According to LAK on r2SCAN geometries, an O atom (bonded to 1 In, 1 Ga and 1 Zn; to 2 Ga and 1 Zn without the defect; 2.72 Å from the defect) at an O vacancy holding one H (charge +1; as H on metal; the missing O was bonded to 1 In, 1 Ga and 1 Zn; nearest metals In at 1.7 Å, Ga at 2.1 Å, Zn at 2.2 Å, Zn at 2.8 Å and Ga at 3.0 Å) in amorphous InGaZnO4 generated with a cooling rate of 3 K/ps (remark: such values missed their lab check; a learned potential made the glass) has a quadrupole coupling C_Q of ¹⁷O of 5.11 MHz.